First-principles data

According to r²SCAN, Nb3W3C5 (Cm, no. 8) has a density of states N(E) averaged over approximately E_F ± 0.4 eV of 0.380 states/eV per atom.

According to r²SCAN, a neutral missing Th atom (VTh) (next to 4 Ga and 8 Si) in ThGaSi (I-4m2, no. 119) (30-atom cell) has a density of states N(E) averaged over approximately E_F ± 0.4 eV of 0.556 states/eV per atom.

At the r2SCAN+D3(BJ) level, an Ag substitutional on Cd (AgCd) (next to 3 S and 3 Se) in Cd4Mg2S3Se3 (P-3m1, no. 164) (25% Ag) (remark: doubtful) shows a density of states N(E) averaged over approximately E_F ± 0.4 eV of 0.297 states/eV per atom.

At the vdW-DF-cx level, MoNbSe4 (P-6m2, no. 187) shows a density of states N(E) averaged over approximately E_F ± 0.4 eV of 0.398 states/eV per atom.

According to PW91, a Mo substitutional on Mn (MoMn) in L10 MnGa (under +1.5% of biaxial strain in the (001) plane, 12.5% Mo) has a density of states N(E) averaged over approximately E_F ± 0.4 eV of 0.573 states/eV per atom, a spin polarisation of the electronic states near the Fermi level of -18.60 %, a total magnetization of the cell of 18.03 μB and a largest atomic spin magnetic moment of 2.619 μB.

According to r²SCAN, a Mo substitutional on Mn (MoMn) in Mn2AlB2 MAB phase (Cmmm, no. 65) (25% Mo) has a density of states N(E) averaged over approximately E_F ± 0.4 eV of 0.524 states/eV per atom, a spin polarisation of the electronic states near the Fermi level of -33.15 %, a total magnetization of the cell of 6.518 μB and a largest atomic spin magnetic moment of 2.504 μB.

According to PBE+D3(BJ), Fe substituting for V in MoVS3Se (P3m1) (1 in 4) has a density of states N(E) averaged over approximately E_F ± 0.4 eV of 0.189 states/eV per atom, a total magnetization of the cell of 0.001 μB and a largest atomic spin magnetic moment of 0.001 μB.

According to GGA-PBEsol, a Ta substitutional on W (TaW) (site 2 of 2) in WN (P63/mmc, no. 194) (1 in 16) has a density of states N(E) averaged over approximately E_F ± 0.4 eV of 0.336 states/eV per atom.

According to GGA-PBEsol, C substituting for N (next to 6 Sc) in LuSc2N3 (P-3m1) (8.33% C) (remark: doubtful) has a density of states N(E) averaged over approximately E_F ± 0.4 eV of 0.158 states/eV per atom.

At the GGA-PBEsol level, ordered Pt2Si0.5Ge0.5 (I41/amd, no. 141) shows a density of states N(E) averaged over approximately E_F ± 0.4 eV of 0.271 states/eV per atom and a formation energy referenced to the I4/mmm phases of Pt2Si and Pt2Ge of 7.846 meV atom⁻¹.

At the r²SCAN level, In2TeSe (P4/mmm) shows a density of states N(E) averaged over approximately E_F ± 0.4 eV of 0.417 states/eV per atom.

At the optB86b-vdW level, orthorhombic PtSi shows a density of states N(E) averaged over approximately E_F ± 0.4 eV of 0.253 states/eV per atom.

At the GGA-PBE level, a B substitutional on Si (BSi) in ordered Sn0.25Si0.25Ge0.5 (R3m, no. 160) (14.3% B) shows a density of states N(E) averaged over approximately E_F ± 0.4 eV of 0.124 states/eV per atom.

At the MS2 level, PtTe (R-3m, no. 166) (under +1% of biaxial strain in the (0001) plane) shows a density of states N(E) averaged over approximately E_F ± 0.4 eV of 0.437 states/eV per atom.

At the GFN1-xTB (tight binding) level, an As substitutional on S (AsS) (site 1 of 6) in TaMo3S6Se2 (Pm, no. 6) (8.33% As) shows a density of states N(E) averaged over approximately E_F ± 0.4 eV of 0.313 states/eV per atom.

At the GGA-PBEsol level, a neutral C antisite on the Al site (C_Al) in 211 MAX phase V2AlC (32-atom cell) shows a density of states N(E) averaged over approximately E_F ± 0.4 eV of 0.582 states/eV per atom.

At the r²SCAN level, an As substitutional on Si (AsSi) (site 1 of 4) in Pt3PdSi4 (Pm, no. 6) (25% As) shows a density of states N(E) averaged over approximately E_F ± 0.4 eV of 0.303 states/eV per atom.

According to AM05, TiMoAl4 (Amm2) (under -1% of biaxial strain in the (010) plane (on the ordered crystal's own axes)) has a density of states N(E) averaged over approximately E_F ± 0.4 eV of 0.618 states/eV per atom.

According to LDA, a Fe substitutional on Ni (FeNi) in Co3Ni2Si10 (P-1, no. 2) (1 in 4) has a density of states N(E) averaged over approximately E_F ± 0.4 eV of 0.281 states/eV per atom.

At the LDA (VWN) level, Ru substituting for Ir in IrS2 (Pa-3) (1 in 8) (remark: doubtful) shows a density of states N(E) averaged over approximately E_F ± 0.4 eV of 0.630 states/eV per atom.

According to rev-vdW-DF2, a Ta substitutional on Nb (TaNb) in NbMoB4 (P6/mmm, no. 191) (1 in 4) has a density of states N(E) averaged over approximately E_F ± 0.4 eV of 0.381 states/eV per atom.

At the PBEsol+D3(BJ) level, an In substitutional on Sn (InSn) (next to 2 Pb and 2 Sn) in Sn2PbSi (Pmm2, no. 25) (6.25% In) shows a density of states N(E) averaged over approximately E_F ± 0.4 eV of 0.199 states/eV per atom.

According to GGA-PBEsol, Cl substituting for O in Y2CO (R-3m) (1 in 7) (remark: doubtful: the average over energy may be far from the value at the Fermi level itself, and can even change the other way) has a density of states N(E) averaged over approximately E_F ± 0.4 eV of 0.113 states/eV per atom.

At the GGA-PBE level, rock-salt ZrC (Fm-3m) shows a density of states N(E) averaged over approximately E_F ± 0.4 eV of 0.161 states/eV per atom.

According to revTPSS, a neutral Mo-on-W antisite in WMo3N4 (P-3m1) (32-atom cell) has a density of states N(E) averaged over approximately E_F ± 0.4 eV of 0.403 states/eV per atom.

At the GGA-PBEsol level, an O substitutional on N (ON) in B1 InN (1 in 16) shows a density of states N(E) averaged over approximately E_F ± 0.4 eV of 0.053 states/eV per atom.

At the GGA-PBE level, a Sn substitutional on Al (SnAl) in NiAl2 (P-3m1, no. 164) (1 in 18) shows a density of states N(E) averaged over approximately E_F ± 0.4 eV of 0.442 states/eV per atom.

According to optB86b-vdW, PdCuSi2Ge2 (R3m, no. 160) has a density of states N(E) averaged over approximately E_F ± 0.4 eV of 0.356 states/eV per atom.

According to GGA-PBE, a Ga substitutional on Si (GaSi) (site 1 of 5) in W3GeSi5 (Cm, no. 8) (1 in 15) has a density of states N(E) averaged over approximately E_F ± 0.4 eV of 0.183 states/eV per atom.

At the GGA-PBE level, LaYRe4Si2C2 (Amm2, no. 38) shows a density of states N(E) averaged over approximately E_F ± 0.4 eV of 0.525 states/eV per atom.

At the GGA-PBE level, Ti2CrMo3N6 (P-31m) shows a density of states N(E) averaged over approximately E_F ± 0.4 eV of 0.389 states/eV per atom.

According to LDA, a Hf substitutional on Zr (HfZr) in ZrMo2 Laves phase (12.5% Hf) has a density of states N(E) averaged over approximately E_F ± 0.4 eV of 0.612 states/eV per atom.